First-principles data

Compound & Case & Method & Remark & Outward kinetic energy left to the MgF once it has escaped (estimated after a recoil of 13.8 eV) [eV] & Outward kinetic energy left to the MgF once it has escaped (estimated after a recoil of 15.27 eV) [eV] \\
\hline
MgO(100) after 11.4 per nm² O-to-2 F replacements on the bare surface & recoil ejection of MgF from the surface, kick along the outward normal to the group MgF as a whole with ligands that it shared with its neighbours, which has 4 Mg-F and 1 F-Mg bonds to the surface and whose Mg lies 0.45 Å below the highest atom, 1.41 nm² cell at 0 K & r2SCAN molecular dynamics & not checked against measurements & 0.52 & 2.32 \\